* Cd2Si2AsP3 (C2): DFT-LDA (remark: doubtful: it includes the strain energy of another functional's geometry) energy of mixing from CdSiP2 and CdSiAs2 in the I-42d structure 2.834 meV/atom
* CsCu4Se3 (P4/mmm), neutral Se vacancy (8-fold site), 32-atom cell: GGA-PBEsol density of states within about 0.4 eV of the Fermi level 0.585 states/eV per atom
* Hf₂PdAl₃ (P6₃/mmc, No. 194): vdW-DF2 density of states within about 0.4 eV of the Fermi level 0.804 states/eV per atom
* AuInSn (P63mc), neutral Au vacancy, 24-atom cell, from the pure elements: PET-OMat-S (machine-learned potential) defect formation energy 0.70 eV
* Ru₃Ir₂Co(10-10) surface (P-3m1, No. 164), 9.2 Å film: r²SCAN net moment 0.47 μB per atom
* TiNiSnS₃ (P2₁/m, No. 11), free-standing 2D crystal, 3 layers: HSE (remark: doubtful) work function 4.01 eV
* PdNb₂Te₆, free-standing 2D crystal: HSE work function 4.89 eV
* Ba₅Cr₅O₁₄ (P-3m1, No. 164), F on the O site (2-fold site), 1 in 14: r²SCAN (remark: not the ground state) net spin moment of the cell 13 μB, largest spin moment on one atom 2.534 μB
* SrPdTe (P-6m2), neutral Sr vacancy (site 1 of 2), 36-atom cell, from the pure elements: r²SCAN defect formation energy 3.36 eV
* Pd₃In₇ (Im-3m, No. 229), As on the Pd site, 1 in 12: optPBE-vdW (remark: doubtful: it includes the strain energy of another functional's geometry) substitution energy 1.84 eV
* CoSeBr (Pmmn, No. 59), free-standing 2D crystal, 2 layers: rVV10 theoretical band gap 0.00 eV
* GaSn₂Sb (I-42d, No. 122): MACE-MPA-0 (machine-learned potential) shear modulus (Hill average) 11.39 GPa, Young's modulus (Hill average) 31.41 GPa, elastic constant C11 52.37 GPa, elastic constant C12 37.80 GPa, elastic constant C13 37.64 GPa, elastic constant C33 57.15 GPa
* Pt2ZnGa2 (P-3m1), Cu substituting for Zn, 1 in 6: r2SCAN+SOC density of states within about 0.4 eV of the Fermi level 0.316 states/eV per atom
* Rh2Si (Pnma), (100) surface, 10.7 Å film: r²SCAN density of states within about 0.2 eV of the Fermi level 0.732 states/eV per atom
* NbWS₂Te₂, Cl on the S site (next to 2 Nb and 1 W) in a sheet, 1 in 12: GGA-PBEsol (remark: doubtful: the cells may differ in a second way, such as a distortion that only some of them made, so their differences needn't come from the stated change) work function 4.87 eV
* K₂OsO₂Cl₄(1 0 1) surface (I4/mmm, No. 139), 10.8 Å film: r²SCAN ionization potential 6.36 eV